## CuAl2 (I4/mcm), randomly placed Ar atoms on Al sites, 2.9 per 100 lattice sites, or 4% of the Al sites, atoms at rest, averaged over directions
LDA + Kubo-Greenwood on PBEsol geometries results
remark: many defects may have changed form on relaxing
residual resistivity ρ$_0$: 27.3 μΩ-cm
residual resistivity per unit defect concentration: 9.6 μΩ cm per % of sites

## amorphous Co2Si, melt-quenched, begun with parallel moments, atoms at rest, two spin channels in parallel
r2SCAN + Kubo-Greenwood on PBEsol geometries results
remark: the same calculation in PBEsol missed its lab check on glasses; spin mixing could raise it; this functional tends to overestimate metals' moments; a learned potential made the glass
residual resistivity ρ$_0$: 180 μΩ-cm

## cubic Al (Fm$\bar{3}$m, cubic), Zn randomly substituted for Al, c = 5.8/100 per lattice site, no phonons, direction-averaged
PBEsol + Kubo-Greenwood results
remark: the extrapolation to zero broadening is over 20% unsure
residual resistivity ρ$_0$: 1.2 μΩ-cm
residual resistivity per unit defect concentration: 0.21 μΩ cm per % of sites

## cubic Ta (Im$\bar{3}$m, cubic), Mg randomly substituted for Ta, c = 12.0/100 per lattice site, no phonons, direction-averaged
PBEsol + Kubo-Greenwood results
residual resistivity ρ$_0$: 57.1 μΩ-cm
residual resistivity per unit defect concentration: 4.8 μΩ cm per % of sites

## hexagonal WC (P$\bar{6}$m2, hexagonal), Ti randomly substituted for W, c = 11.8/100 per lattice site, or 24% relative to W sites only, static ions, directional average
r2SCAN + Kubo-Greenwood on PBEsol geometries results
residual resistivity ρ$_0$: 111 μΩ-cm
residual resistivity per unit defect concentration: 9.4 μΩ cm per % of sites

## orthorhombic Ni$_2$Si (Pnma, orthorhombic), Cl randomly substituted for Si, c = 6.2/100 per lattice site, or 19% relative to Si sites only, static ions, directional average
r2SCAN + Kubo-Greenwood on PBEsol geometries results
remark: many defects may have changed form on relaxing
residual resistivity ρ$_0$: 134 μΩ-cm
residual resistivity per unit defect concentration: 21 μΩ cm per % of sites

## orthorhombic TiSi$_2$ (Fddd, orthorhombic), W randomly substituted for Ti, c = 11.9/100 per lattice site, or 36% relative to Ti sites only, static ions, directional average
PBEsol + Kubo-Greenwood results
residual resistivity ρ$_0$: 80.6 μΩ-cm
residual resistivity per unit defect concentration: 6.8 μΩ cm per % of sites

## cubic Ni$_3$Al (Pm$\bar{3}$m, cubic), Al randomly substituted for Ni, defect site fraction 12.0/100 overall, 16% on Ni sites, FM initial guess, static ions, mean over x, y and z, σ = σ_↑ + σ_↓
LDA + Kubo-Greenwood on PBEsol geometries results
remark: spin-orbit coupling, which is left out, would probably raise it; any ferromagnetism of this host is weak, and may not be real
residual resistivity ρ$_0$: 138 μΩ-cm
residual resistivity per unit defect concentration: 11 μΩ cm per % of sites

## cubic Cu (Fm$\bar{3}$m, cubic), Mo randomly substituted for Cu, defect-to-lattice-site ratio 5.8:100, initial spin moments aligned parallel, no thermal displacements, directional average, majority and minority spin channels as parallel resistors
LDA + Kubo-Greenwood on PBEsol geometries results
remark: spin mixing could raise it; relaxed without spin
residual resistivity ρ$_0$: 89.5 μΩ-cm
residual resistivity per unit defect concentration: 16 μΩ cm per % of sites

## cubic RuAl (Pm$\bar{3}$m, cubic), Ti randomly substituted for Al, c = 2.8/100 per lattice site, or 6% relative to Al sites only, static ions, directional average
r2SCAN + Kubo-Greenwood on PBEsol geometries results
residual resistivity ρ$_0$: 9.0 μΩ-cm
residual resistivity per unit defect concentration: 3.2 μΩ cm per % of sites

## orthorhombic YSi (Cmcm, orthorhombic), vacancies created by randomly removing Si atoms, defect site fraction 6.2/100 overall, 12% on Si sites, FM initial guess, static ions, mean over x, y and z, σ = σ_↑ + σ_↓
r2SCAN + Kubo-Greenwood on PBEsol geometries results
remark: spin mixing could raise it; this functional tends to overestimate metals' moments; relaxed without spin
residual resistivity ρ$_0$: 152 μΩ-cm
residual resistivity per unit defect concentration: 24 μΩ cm per % of sites

## cubic ZrN (Fm$\bar{3}$m, cubic), Ru randomly substituted for Zr, c = 12.0/100 per lattice site, or 24% relative to Zr sites only, static ions, directional average
LDA + Kubo-Greenwood on PBEsol geometries results
remark: the true value may be far higher, owing to localization
residual resistivity ρ$_0$: 344 μΩ-cm
residual resistivity per unit defect concentration: 29 μΩ cm per % of sites

## cubic NiSi$_2$ (Fm$\bar{3}$m, cubic), Co randomly substituted for Ni, c = 12.1/100 per lattice site, or 36% relative to Ni sites only, static ions, directional average
PBEsol + Kubo-Greenwood results
remark: the extrapolation to zero broadening is over 20% unsure; the cells have too few levels near the Fermi level for a sure extrapolation; unreliable and perhaps mostly an artifact, as the method gives even the perfect crystal a sizable resistivity; functionals differ widely on it
residual resistivity ρ$_0$: 3.8 μΩ-cm
residual resistivity per unit defect concentration: 0.31 μΩ cm per % of sites

## Mo (Im-3m), randomly placed Nb atoms on Mo sites, 25.0 per 100 lattice sites, atoms at rest, averaged over directions
PBEsol + Kubo-Greenwood results
residual resistivity ρ$_0$: 4.7 μΩ-cm
residual resistivity per unit defect concentration: 0.19 μΩ cm per % of sites

## VSi2 (P6222), randomly placed interstitial O atoms, 5.8 per 100 lattice sites, begun with parallel moments, atoms at rest, averaged over directions, two spin channels in parallel
PBEsol + Kubo-Greenwood results
remark: not checked against measurements; spin mixing could raise it; the host has few or slow carriers, so it may be off severalfold; the interstitials may not be on their most stable site; another site could change it twofold or more; not fully relaxed
residual resistivity ρ$_0$: 198 μΩ-cm
residual resistivity per unit defect concentration: 34 μΩ cm per % of sites

## trigonal Ta$_2$N (P$\bar{3}$m1, trigonal), Cu randomly substituted for Ta, c = 12.1/100 per lattice site, or 18% relative to Ta sites only, static ions, directional average
PBEsol + Kubo-Greenwood results
residual resistivity ρ$_0$: 195 μΩ-cm
residual resistivity per unit defect concentration: 16 μΩ cm per % of sites

## orthorhombic TiSi (Pnma, orthorhombic), site-exchange disorder, Bragg–Williams S = 0.90 (1 perfect order, 0 complete disorder), ferromagnetic initial moments, no thermal vibrations, orientationally averaged, spin-up and spin-down channels conducting in parallel
r2SCAN + Kubo-Greenwood on PBEsol geometries results
remark: not checked against measurements; spin mixing could raise it; may be somewhat high, as the method gives the perfect crystal a resistivity too; the host has few or slow carriers, so it may be off severalfold; this functional tends to overestimate metals' moments; relaxed without spin
residual resistivity ρ$_0$: 169 μΩ-cm

## amorphous Ni36Al24N40, melt-quenched, begun with parallel moments, atoms at rest, two spin channels in parallel
r2SCAN + Kubo-Greenwood on PBEsol geometries results
remark: the same calculation in PBEsol missed its lab check on glasses; spin mixing could raise it; the true value may be far higher, owing to localization; functionals differ widely on it; some moments ended antiparallel, which may not be the lowest order; some light atoms bonded to each other; its elements have begun to separate, so it may depend on the cell's size; not fully relaxed; this functional tends to overestimate metals' moments; a learned potential made the glass
residual resistivity ρ$_0$: 627 μΩ-cm

## cubic W (Im$\bar{3}$m, cubic), Re randomly substituted for W, c = 6.0/100 per lattice site, no phonons, direction-averaged
PBEsol + Kubo-Greenwood results
remark: spin-orbit coupling, which is left out, would probably raise it
residual resistivity ρ$_0$: 2.9 μΩ-cm
residual resistivity per unit defect concentration: 0.48 μΩ cm per % of sites

## cubic PtAl$_2$ (Fm$\bar{3}$m, cubic), Al randomly substituted for Pt, c = 5.8/100 per lattice site, or 17% relative to Pt sites only, static ions, directional average
LDA + Kubo-Greenwood on PBEsol geometries results
remark: spin-orbit coupling, which is left out, would probably raise it
residual resistivity ρ$_0$: 16.0 μΩ-cm
residual resistivity per unit defect concentration: 2.8 μΩ cm per % of sites

## Zr3Al (Pm-3m), antisite disorder, long-range order parameter 0.00, where 1 is ordered and 0 random, atoms at rest, averaged over directions
PBEsol + Kubo-Greenwood results
remark: not checked against measurements; a cell changed shape, which a film might not allow
residual resistivity ρ$_0$: 113 μΩ-cm

## cubic Rh (Fm$\bar{3}$m, cubic), Nb randomly substituted for Rh, c = 12.0/100 per lattice site, no phonons, direction-averaged
PBEsol + Kubo-Greenwood results
residual resistivity ρ$_0$: 32.3 μΩ-cm
residual resistivity per unit defect concentration: 2.7 μΩ cm per % of sites

## NiAl (Pm-3m), randomly placed Zr atoms on Al sites, 11.8 per 100 lattice sites, or 24% of the Al sites, atoms at rest, averaged over directions
r2SCAN + Kubo-Greenwood on PBEsol geometries results
residual resistivity ρ$_0$: 91.7 μΩ-cm
residual resistivity per unit defect concentration: 7.8 μΩ cm per % of sites

## cubic Al$_3$Sc (Pm$\bar{3}$m, cubic), S randomly substituted for Al, c = 2.9/100 per lattice site, or 4% relative to Al sites only, static ions, directional average
r2SCAN + Kubo-Greenwood on PBEsol geometries results
residual resistivity ρ$_0$: 39.0 μΩ-cm
residual resistivity per unit defect concentration: 14 μΩ cm per % of sites

## cubic HfN (Fm$\bar{3}$m, cubic), F randomly substituted for N, c = 12.0/100 per lattice site, or 24% relative to N sites only, static ions, directional average
LDA + Kubo-Greenwood on PBEsol geometries results
remark: the lattice partly rebuilt itself on relaxing; a cell changed shape, which a film might not allow
residual resistivity ρ$_0$: 157 μΩ-cm
residual resistivity per unit defect concentration: 13 μΩ cm per % of sites

## cubic RhAl (Pm$\bar{3}$m, cubic), Mg randomly substituted for Al, c = 6.1/100 per lattice site, or 12% relative to Al sites only, static ions, directional average
LDA + Kubo-Greenwood on PBEsol geometries results
remark: over 15% unsure, as the sampled cells differ; the extrapolation to zero broadening is over 20% unsure; the cells have too few levels near the Fermi level for a sure extrapolation; may be somewhat high, as the method gives the perfect crystal a resistivity too
residual resistivity ρ$_0$: 4.5 μΩ-cm
residual resistivity per unit defect concentration: 0.73 μΩ cm per % of sites

## cubic TiN (Fm$\bar{3}$m, cubic), Cu randomly substituted for Ti, c = 12.0/100 per lattice site, or 24% relative to Ti sites only, static ions, directional average
PBEsol + Kubo-Greenwood results
residual resistivity ρ$_0$: 237 μΩ-cm
residual resistivity per unit defect concentration: 20 μΩ cm per % of sites

## amorphous-phase Ni$_{48}$Al$_{12}$N$_{40}$, melt-quenched, ferromagnetic initial moments, static lattice, two-current model
PBEsol + Kubo-Greenwood results
remark: this method missed its lab check on glasses; spin mixing could raise it; the true value may be far higher, owing to localization; some light atoms bonded to each other; partly a metal with trapped N2 molecules; its elements have begun to separate, so it may depend on the cell's size; not fully relaxed; a learned potential made the glass
residual resistivity ρ$_0$: 318 μΩ-cm

## amorphous-phase Ru$_{36}$Mo$_{24}$N$_{40}$, quenched from the liquid, stationary atoms
PBEsol + Kubo-Greenwood results
remark: the same calculation in r2SCAN missed its lab check on glasses; some light atoms bonded to each other; not fully relaxed; a learned potential made the glass
residual resistivity ρ$_0$: 187 μΩ-cm